PET-OMat-S (machine-learned potential) predicts that In3GaP4 in P-43m (-2% biaxial strain in the (001) plane) has an average volume per atom of 24.5 Å³ per atom.

PBE+D3(BJ) gives TaSSe in P-6m2 a lowest optical phonon frequency at Γ (imaginary shown as negative) of 19.90 cm⁻¹.

DFT-PBE gives GeYSbS4 in I-4m2 (remark: doubtful: the gap is so narrow that the bands may be inverted) a m_e* of 0.14 mₑ.

DFT-r2SCAN predicts that lanthanum bismuth aluminum oxide (LaBiAl₂O₆) in I-42m has a formation enthalpy of -2.92 eV per atom.